First-principles data

| crystal | system | functional | remark | result |
|---|---|---|---|---|
| SiO2(101) (α-cristobalite, 4.9 single silanols/nm²) | reaction O-H* + BF3 → O-BF2* + HF (first ligand exchange), 1.63 nm² surface cell | r2SCAN+rVV10 | - | H-F distance at the transition state (a bond that the reaction forms) 1.59 Å; B-O distance at the transition state (a bond that the reaction forms) 1.47 Å; O-H distance at the transition state (a bond that the reaction breaks) 1.02 Å; B-F distance at the transition state (a bond that the reaction breaks) 1.51 Å; lower bound on the transition state's imaginary frequency 212 cm-1 |
| a single Pd adatom on Ru(10-10) | - | transition-state theory on RPBE with PBEsol's prefactor | the same calculation in r2SCAN+rVV10 missed its lab check on barriers; the program warned about an electronic state; the slab's magnetism may be an artefact | rate per path of hopping in the second easiest direction (25 °C) 7e-05 s⁻¹; rate per path of hopping in the second easiest direction (100 °C) 0.14 s⁻¹; rate per path of hopping in the second easiest direction (250 °C) 860 s⁻¹; rate per path of hopping in the second easiest direction (400 °C) 110000 s⁻¹ |